| Compound | Space group | Theory | Phonon contribution to the resistivity at T = 300 K along the best-conducting axis [micro-ohm cm] |
|---|---|---|---|
| orthorhombic La$_{2}$Cu$_{4}$Zn$_{5}$ | Fmmm | DFT (r2SCAN) | 28.54 |